Computed values

WSeTe on PtSeTe; HSE06 with r2SCAN's spin-orbit shift; calculated E<sub>g</sub>(PtSeTe) 1.131 eV; calculated E<sub>g</sub>(WSeTe) 1.493 eV
MoTeS/WSe<sub>2</sub> bilayer; HSE06 with r2SCAN's spin-orbit shift; calculated E<sub>g</sub>(WSe<sub>2</sub>) 1.720 eV; calculated E<sub>g</sub>(MoTeS) 1.490 eV